Computed values

the reaction SiH2I2* → SiH2I* + I* on Si-terminated tetragonal MoSi2(112) precovered with 3.6 (Cp) per nm², 1.65 nm² cell / rev-vdW-DF2 (remark: the layer rearranges into a higher form than its reference, and a lower one may exist; the search may have missed a lower arrangement of the layer) / I-Si distance in the transition state (breaking bond): 2.68 Å / magnitude of the transition state's imaginary frequency (rigid slab): 184 cm-1 / net Bader charge on the adsorbate in the transition state: -0.03 e / zero-point correction to the forward barrier: -0.03 eV